Simulation summary

| Crystal | Symmetry | Case | Functional | Remark | Specific surface energy [J/m²] |
|---|---|---|---|---|---|
| Gd2CrNiSi4 | #59 | (013) face | r2SCAN | - | 1.66 |
| α-PbO2-type ZnF2 | - | (021) face | r²SCAN+rVV10 | - | 0.81 |
| BeCN2 | #119 | (100) face | r2SCAN | - | 0.51 |
| Cs2SrCdI6 | #164 | (21-30) face | r²SCAN+rVV10 | perhaps lowered by a distortion | 0.15 |